Computed values

compound	space group	system	method	remark	result
InGa<sub>5</sub>Se<sub>4</sub>S<sub>2</sub>	-	ultrathin sheet	LDA	doubtful	ionization potential (IP) 5.99 eV
TiNbC (11-20) surface	P3m1	4.6 Å thick layer	r2SCAN	-	work function φ 3.44 eV
In<sub>2</sub>Sb<sub>6</sub>Se<sub>6</sub>TeS<sub>5</sub>	-	ultrathin sheet	PBEsol	-	formation enthalpy -0.28 eV per atom
TaMo3S8	P-6m2	-	LDA	-	DOS near E<sub>F</sub> (about ±0.4 eV) 0.174 states/eV per atom
Zr<sub>3</sub>C<sub>2</sub>	R-3c	-	SevenNet-l3i5 (machine-learned potential)	-	volume 15.7 Å³/atom
TaNb<sub>2</sub>C<sub>3</sub>	P-3m1	W incorporated on the Nb sublattice, site fraction 1/8	PET-MAD-S 1.6 (machine-learned potential)	-	energy of substitution 1.74 eV
NiPt	-	(110) slab, thickness ≈ 8 Å, indexed as {100} in the underlying cubic cell	PBE	-	work function φ 5.25 eV
cubic HgTe	F-43m	neutral interstitial H, 32-atom cell, Te-rich growth conditions	PBEsol	doubtful	ΔE<sub>f</sub> 1.01 eV
TaMoC2	P-6m2	(11-20) surface, 7.3 Å film	LDA	-	mean distance to the closest neighbouring atom 2.092 Å; extent of the slab's atomic coordinates along the surface normal 5.748 Å; minimum distance between any two atoms 1.989 Å
Ni<sub>2</sub>ZrTiO<sub>6</sub>	R3	Li incorporated on the Ni sublattice (site 1 of 2), site fraction 1/8	PBE	doubtful	energy of substitution -2.11 eV
ZrTi<sub>2</sub>H<sub>3</sub>	Ama2	neutral Ti-on-Zr antisite, supercell of 24 atoms	PBE	-	mean radial displacement of the defect's first coordination shell (positive outward) -0.116 Å; largest host-atom relaxation distance 0.125 Å
Heusler ScCu2In	Fm-3m	Pb substituting for In, 1 in 8	r2SCAN	doubtful	energy of substitution 0.57 eV
In3GaSe4	Cm	-	MACE-MPA-0+D3(BJ) (machine-learned potential)	-	volume 28.9 Å³/atom
ordered Sc<sub>0.75</sub>In<sub>0.25</sub>N	I4/mmm	neutral Sc vacancy defect (site 1 of 2), supercell of 32 atoms	r2SCAN	doubtful: the moment doesn't fit the electron count, so bands are partly filled on this k-mesh	cell spin magnetic moment 2.222 Bohr magnetons; highest spin moment of any atom 0.237 Bohr magnetons
PtNiGe	Pmmn	(100) surface, 5.6 Å film	PBEsol	-	mean distance to the closest neighbouring atom 2.346 Å; extent of the slab's atomic coordinates along the surface normal 4.381 Å; minimum distance between any two atoms 2.267 Å
SnSi2CGe2	Cm	Bi substituting for Sn (next to 2 C), 25% Bi	rSCAN	-	DOS near E<sub>F</sub> (about ±0.4 eV) 0.183 states/eV per atom